Calculated properties

Calculations on HfNb2Fe (space group Cmcm) with r2SCAN meta-GGA yield an energy of formation of 0.05 eV/atom.
With r2SCAN+rVV10, we obtain for triclinic C<sub>12</sub>H<sub>12</sub>Br<sub>4</sub>CuN<sub>2</sub> (space group #2) an energy of formation of -0.08 eV/atom.
Calculations on orthorhombic Ce<sub>2</sub>TeSe<sub>3</sub> (space group #28) with r2SCAN+rVV10 yield an energy of formation of -1.82 eV/atom.
Calculations on trigonal MgPd<sub>3</sub>Cu<sub>2</sub> (space group #164) with r2SCAN meta-GGA yield an energy of formation of -0.38 eV/atom.